Computed values

magnesium impurity at a Σ13 (510)/[001] symmetric tilt grain boundary in face-centered cubic copper, 1.02 solutes per nm² of boundary
functional: GGA-PBEsol
remark: the same calculation in r2SCAN missed its lab check
minimum segregation energy over all sites, relative to the most stable bulk Cu site (negative if bound): -1.07 eV